According to HSE06 on r2SCAN geometries, Nb substituting for Si at the Si core of a 30° Shockley partial in SiC (carborundum) (space group F-43m, #216) (Burgers vector 1/6⟨112⟩, line along ⟨110⟩, glide plane (111), core structure: glide set, with its core atoms paired along the line, one defect per 12.3 Å of line) (remark: the same calculation in r2SCAN missed its lab check in Si) has an Eb to the dislocation (Eb > 0 attractive), EF − E_VBM = 0.77 eV of 0.71 eV and an Eb to the dislocation (Eb > 0 attractive), EF − E_VBM = 2.23 eV of 1.16 eV.
According to HSE06 on r2SCAN geometries, V_As at the As core of the perfect 60° dislocation in GaAs (gallium monoarsenide) (space group F-43m, #216) (Burgers vector 1/2⟨110⟩, line along ⟨110⟩, glide plane (111), core structure: glide set, with a 5/7 ring and a single period, one defect per 16.0 Å of line) (remark: the same calculation in r2SCAN missed its lab check in Si; includes the potential of a charged line, which depends on the cell) has an Eb to the dislocation (Eb > 0 attractive), EF − E_VBM = 0.17 eV of 2.37 eV and an Eb to the dislocation (Eb > 0 attractive), EF − E_VBM = 1.08 eV of 2.79 eV.
At the HSE06 on r2SCAN geometries level, interstitial zinc at the 30° Shockley partial with an aluminum core in AlSb (aluminium antimonide) (space group F-43m, #216) (Burgers vector 1/6⟨112⟩, line along ⟨110⟩, glide plane (111), core structure: glide set, with its core atoms paired along the line, one defect per 17.5 Å of line) (remark: the same calculation in r2SCAN missed its lab check in Si) shows an Eb to the dislocation (Eb > 0 attractive), EF − E_VBM = 0.28 eV of 1.18 eV and an Eb to the dislocation (Eb > 0 attractive), EF − E_VBM = 1.35 eV of 0.54 eV.
At the dielectric-dependent r2SCAN hybrid on r2SCAN geometries level, substitutional Zn on the Si site at the 90° Shockley partial dislocation in Si (elemental silicon) (space group Fd-3m, #227) (Burgers vector 1/6⟨112⟩, line along ⟨110⟩, glide plane (111), core structure: glide set, with the double-period reconstruction, one defect per 15.4 Å of line) (remark: the same calculation in r2SCAN missed its lab check) shows a defect–dislocation binding energy at midgap EF, q = 0 at the core and q = -1 in the bulk, positive for attraction of 0.81 eV.
At the r2SCAN meta-GGA level, As on In's site at the In core of the 90° Shockley partial in InP (space group F-43m) (Burgers vector 1/6⟨112⟩, line along ⟨110⟩, glide plane (111), core structure: glide set, with the double-period reconstruction, one defect per 16.7 Å of line) (remark: this method missed its lab check in Si; includes the potential of a charged line, which depends on the cell) shows a dislocation binding energy (positive = attractive), EF at 64% of the gap above the VBM, charge +2 at the core and +1 in the bulk of 1.80 eV, an Eb to the dislocation (q = +2, Eb > 0 attractive) of 2.14 eV and an Eb to the dislocation (q = +1, Eb > 0 attractive) of 1.58 eV.